| formula | space group | system | theory | remark | lattice thermal conductivity at 300 K (free paths limited by boundaries to 20 nm) [W/(m K)] | lattice thermal conductivity at 300 K (free paths limited by boundaries to 100 nm) [W/(m K)] | lattice thermal conductivity at 300 K (free paths limited by boundaries to 1000 nm) [W/(m K)] |
|---|---|---|---|---|---|---|---|
| 3C-SiC | F-43m | O on C's site, charge +2, no free-carrier scattering, 1e20 defects/cm³ | r2SCAN + T-matrix and Boltzmann transport | this method missed its lab check on dopants that give free carriers; the defect's scattering is probably a little low; may not be converged in the phonon mesh | 32.4 | 77.7 | 144 |